Simulation summary

| Compound | Symmetry | Case | Functional | Remark | Result |
|---|---|---|---|---|---|
| GeSi₁₁ | Fmm2 | neutral vacant Si site (VSi) (site 7 of 8), 36-site supercell | r²SCAN | - | average displacement of first-nearest-neighbor atoms away from the defect site -0.199 Å; largest atomic shift in the host crystal 0.464 Å |
| AlAu₄ScMg₂ | R3̄m | neutral vacant Al site (VAl), 32-site supercell | r²SCAN | - | average displacement of first-nearest-neighbor atoms away from the defect site 0.091 Å; largest atomic shift in the host crystal 0.113 Å |
| TaCuGe | Pnma | neutral Ta vacancy, 24-atom cell | r²SCAN | - | average displacement of first-nearest-neighbor atoms away from the defect site -0.013 Å; largest atomic shift in the host crystal 0.206 Å |
| Ga₆As₅Sb | Pm | neutral vacant Ga site (VGa) (site 6 of 6), 48-site supercell | r²SCAN | - | average displacement of first-nearest-neighbor atoms away from the defect site -0.261 Å; largest atomic shift in the host crystal 0.555 Å |
| TaW4Ir5 | P4/mmm | neutral Ta vacancy, 40-atom cell | r²SCAN | - | average displacement of first-nearest-neighbor atoms away from the defect site -0.042 Å; largest atomic shift in the host crystal 0.118 Å |
| RuSc₂LiO₆ | P2₁/c | neutral vacant O site (VO) (site 2 of 3), 40-site supercell | r²SCAN | not the ground state | average displacement of first-nearest-neighbor atoms away from the defect site 0.226 Å; largest atomic shift in the host crystal 0.602 Å |
| Ga₃Zn₄PdLa₂ | P4̄m2 | neutral antisite Pd on the Zn sublattice (PdZn) (site 3 of 3), 30-site supercell | r²SCAN | - | average displacement of first-nearest-neighbor atoms away from the defect site 0.105 Å; largest atomic shift in the host crystal 0.281 Å |
| InGa5Al2N8 | C222 | neutral Ga-on-Al antisite, 32-atom cell | HSE06 | - | average displacement of first-nearest-neighbor atoms away from the defect site 0.051 Å; largest atomic shift in the host crystal 0.051 Å |
| Sn₃WS₄Se₄ | R3m | neutral vacant S site (VS) (next to 3 Sn), 48-site supercell | r²SCAN | - | average displacement of first-nearest-neighbor atoms away from the defect site 0.129 Å; largest atomic shift in the host crystal 0.199 Å |
| SnGe₅ | P3̄m1 | neutral vacant Ge site (VGe) (site 3 of 5), 36-site supercell | PBEsol | - | average displacement of first-nearest-neighbor atoms away from the defect site -0.425 Å; largest atomic shift in the host crystal 0.458 Å |
| Bi₂Sr₃Se₆ | R3̄m | neutral antisite Sr on the Bi sublattice (SrBi), 33-site supercell | r2SCAN+D3(BJ) | - | average displacement of first-nearest-neighbor atoms away from the defect site 0.116 Å; largest atomic shift in the host crystal 0.251 Å |
| Sn₄CuAu₃ | P3̄m1 | neutral vacant Au site (VAu) (site 2 of 4), 48-site supercell | r²SCAN | - | average displacement of first-nearest-neighbor atoms away from the defect site -0.120 Å; largest atomic shift in the host crystal 0.138 Å |
| PtHf₃S₄Se₄ | Cm | neutral vacant Se site (VSe) (site 3 of 4), 24-site supercell | r2SCAN+D3(BJ) | - | average displacement of first-nearest-neighbor atoms away from the defect site 0.213 Å; largest atomic shift in the host crystal 0.480 Å |
| Sn₃Co₂La₉ | P3̄m1 | neutral vacant La site (VLa) (13-fold site), 28-site supercell | r²SCAN | doubtful: the result may have an error that comes from the set-up or the analysis | average displacement of first-nearest-neighbor atoms away from the defect site 0.091 Å |
| Al₂In₂N₃As | Pm | neutral antisite Al on the In sublattice (AlIn) (site 2 of 4), 32-site supercell | r²SCAN | - | average displacement of first-nearest-neighbor atoms away from the defect site -0.192 Å; largest atomic shift in the host crystal 0.215 Å |
| CdHg6ZnSe8 | P-42m | neutral Hg vacancy (site 3 of 3), 32-atom cell | r²SCAN | - | average displacement of first-nearest-neighbor atoms away from the defect site -0.238 Å; largest atomic shift in the host crystal 0.241 Å |
| In3Ga4AsSb6 | P1 | neutral In vacancy (site 3 of 3), 28-atom cell | r²SCAN | - | average displacement of first-nearest-neighbor atoms away from the defect site -0.421 Å; largest atomic shift in the host crystal 0.474 Å |
| Al₂GaY | P4/mmm | neutral vacant Al site (VAl), 32-site supercell | r²SCAN | - | average displacement of first-nearest-neighbor atoms away from the defect site -0.005 Å; largest atomic shift in the host crystal 0.095 Å |
| Al₆Cu₅Ni | Cmmm | neutral vacant Cu site (VCu) (site 2 of 3), 36-site supercell | r²SCAN | doubtful: a label or description may not fit the structure that was computed | average displacement of first-nearest-neighbor atoms away from the defect site -0.041 Å |
| ZnSi3O7 | Cc | neutral Si-on-Zn antisite, 44-atom cell | r²SCAN | - | average displacement of first-nearest-neighbor atoms away from the defect site -0.023 Å; largest atomic shift in the host crystal 0.386 Å |
| Zn₃CuAgLa | P6̄m2 | neutral vacant Cu site (VCu), 36-site supercell | r²SCAN | - | average displacement of first-nearest-neighbor atoms away from the defect site 0.016 Å; largest atomic shift in the host crystal 0.096 Å |
| GaAl6As6Sb | R3m | neutral Al vacancy (site 5 of 6), 42-atom cell | r²SCAN | - | average displacement of first-nearest-neighbor atoms away from the defect site -0.067 Å; largest atomic shift in the host crystal 0.137 Å |
| Ti₄Pb₂O₉F₂ | C2/m | neutral vacant Ti site (VTi) (next to 1 F and 5 O), 34-site supercell | r²SCAN | - | average displacement of first-nearest-neighbor atoms away from the defect site 0.265 Å; largest atomic shift in the host crystal 0.914 Å |
| SiGe | P-6m2 | neutral Ge vacancy (site 1 of 3), 36-atom cell | r²SCAN | - | average displacement of first-nearest-neighbor atoms away from the defect site -0.196 Å; largest atomic shift in the host crystal 0.251 Å |